{"formula": "ZrTi2S6", "sg": "C2/m", "xc": "r²SCAN", "formation energy [eV/atom]": -1.58}
{"formula": "NbTiS6", "sg": "Pm", "xc": "r2SCAN, for the best-conducting or the mean polarisation", "lowest plasmon energy ħω_p (highest-conductivity or averaged polarization) [eV]": 8.25}
{"formula": "GeNCl", "sg": "Pca2_1", "xc": "r2SCAN+D4", "net spin moment [μB per atom]": 0.00}
{"formula": "CrCdO4", "sg": "Cmcm", "xc": "G0W0@r2SCAN (with r2SCAN's spin-orbit coupling added)", "computed spin-orbit-corrected G0W0 minimum direct gap [eV]": 4.17, "computed energy difference between the lowest direct and fundamental quasiparticle gaps (G₀W₀ including spin–orbit coupling) [eV]": 0.04}
{"formula": "GaThH", "sg": "Cmcm", "xc": "r2SCAN+rVV10", "formation energy [eV/atom]": -0.72}
{"formula": "TiPN3", "sg": "C2/c", "case": "temperature: 300, grain: 20", "xc": "r²SCAN", "4-phonon to total scattering rate ratio for heat-carrying modes (phonon BTE, r2SCAN, 300 K) [%]": 3, "phonon MFP at 50% of cumulative κ_L at 300 K from the Boltzmann transport equation with r2SCAN [nm]": 114.5}
{"formula": "Zn2HoLa", "sg": "Fm-3m", "xc": "r²SCAN", "V/N [Å3/atom]": 24.3}
{"formula": "ZnOHBr", "sg": "Pna2_1", "xc": "r2SCAN+rVV10", "computed energy band gap [eV]": 3.71}